Calculated properties

bare Ir(111), surface Ir atom (bonded to 12 Ir; 2.2 Å below the surface's top heavy atom; one of 16 alike) by r²SCAN on r²SCAN+rVV10 geometries => Bader charge on Ir in the ground state 0.07 e, Bader charge on Ir in the core-hole state, including the charge of the hole -0.11 e